r2SCAN meta-GGA run on Si dangling bond (backed by two Si and one O) near the interface of SiO2 on Si(001) (model 3), 0.7 Å into the Si from interface 2, total charge 0, reaction: Si• + H2O → Si-OH + H (remark: one path at one site in one model; the released atom ends up bonded, not free; an end point may not be fully relaxed; only H's modes are counted, with one too many at the saddle; not checked against measurements) finished: ZPE(TS) − ZPE(initial state), H isotope = -0.012 eV, zero-point correction to the forward migration or reaction barrier for ²H = -0.008 eV, ΔZPE of the reverse barrier with hydrogen = 0.115 eV, zero-point vibrational energy correction to the reverse activation barrier, deuterium isotope = 0.082 eV, reaction ZPE change, products minus reactants, with ¹H = -0.127 eV, ΔZPE of reaction for D = -0.090 eV